Q: What does GGA-PBEsol give for Al6Sb5As (Pm) (-3% uniaxial strain along [100])?
A: The conduction-band effective mass is 0.17 m0.

Q: What does r2SCAN meta-GGA give for Sr2AlBiO6 (Fm-3m) (at 6 GPa)?
A: The conduction-band effective mass is 0.24 m0.

Q: What does GGA-PBE give for SnSi5C6 (P31m)?
A: The conduction-band effective mass is 0.40 m0.

Task: estimate the revTPSS result for Ga3AlP4 (R3m) (-1.2% biaxial strain in the (0001) plane).
Answer: conduction-band effective mass 0.38 m0

Q: What does r2SCAN meta-GGA give for HfSn2SiO8 (Pmmm) (+2% biaxial strain in the (001) plane)?
A: The conduction-band effective mass is 0.29 m0.

Task: estimate the SCAN result for Rb2Te (P63/mmc) (at 4.5 GPa).
Answer: conduction-band effective mass 0.30 m0

Task: estimate the PBE+D3(BJ) result for Al4Se3S (P3m1).
Answer: conduction-band effective mass 0.76 m0

Q: What does GGA-PBE give for tetragonal BaTiO3 (P4mm) (remark: doubtful)?
A: The conduction-band effective mass is 0.66 m0.
In the lab, it shows an electron mass of 6.5 m_e (n-type).

Q: What does GGA-PBEsol give for Ga2Al2PAs3 (Cm) (-1% uniaxial strain along [100])?
A: The conduction-band effective mass is 0.09 m0.

Q: What does AM05 give for LaYAl2O6 (Imm2)?
A: The conduction-band effective mass is 0.82 m0.

Q: What does GGA-PBE give for SiGe5N8 (Pm)?
A: The conduction-band effective mass is 0.27 m0.

Task: estimate the r2SCAN+D4 result for Na2Li2TeSe3 (P3m1).
Answer: conduction-band effective mass 0.27 m0

Q: What does GGA-PBE give for orthorhombic LaTaO4 (remark: doubtful)?
A: The conduction-band effective mass is 2.04 m0.

Q: What does GGA-PBEsol give for MgAl2HfO6 (P4/mmm)?
A: The conduction-band effective mass is 0.35 m0.

Q: What does GGA-PBEsol give for ZrTi3O8 (Cm) (-1.5% biaxial strain in the (010) plane)?
A: The conduction-band effective mass is 0.64 m0.

Task: estimate the mBJ result for Ba4PbZr5O15 (P4/mmm).
Answer: conduction-band effective mass 0.65 m0

Q: What does TPSS give for Pb2Cd2SnS5 (R3m) (remark: doubtful)?
A: The conduction-band effective mass is 0.17 m0.

Task: estimate the SCAN result for a sheet of SnCdSe2 (on the lattice of SnHgSe2).
Answer: conduction-band effective mass 0.31 m0

Q: What does WC give for ScAlO3 (R3c) (remark: doubtful)?
A: The conduction-band effective mass is 3.52 m0.

Task: estimate the vdW-DF-C09 result for ScAgBr4 (P2/m) (-0.8% uniaxial strain along [001]) (remark: doubtful).
Answer: conduction-band effective mass 1.40 m0

Q: What does r2SCAN meta-GGA give for monoclinic HfO2 (P21/c) (+1.6% uniaxial strain along [010])?
A: The conduction-band effective mass is 1.30 m0.

Q: What does DFT-LDA give for Sr2ZrPbO6 (P4/mmm)?
A: The conduction-band effective mass is 0.22 m0.

Q: What does GGA-PBEsol give for GeSi2N4 (R3m)?
A: The conduction-band effective mass is 0.37 m0.

Q: What does LAK give for YScAl2O6 (P21/c)?
A: The conduction-band effective mass is 0.62 m0.